Computed values

We ran DFT-r2SCAN on the Pd(Pt) defect (site 1 of 4) in Pt2Cu in P3m1 (1 in 24) and found that its D(E) averaged from about 0.4 eV below to about 0.4 eV above E_F is 0.773 states/eV per atom.